Simulation summary

HSEsol predicts that a (010)-oriented surface of V₅TaC₆ (C2/m, no. 12) (4.4 Å film) (remark: doubtful: it includes the strain energy of another functional's geometry) has a surface energy of 3.67 J/m².
WC predicts that the (010) surface of CsCNSe (Pnma) (12.7 Å film) (remark: doubtful: it includes the strain energy of another functional's geometry) has a surface energy of 0.10 J/m².